Computed values

* Pt1 Rh1 W6 (P4/mmm, tetragonal): PBEsol cell length a 3.942 Å, lattice parameter c 7.880 Å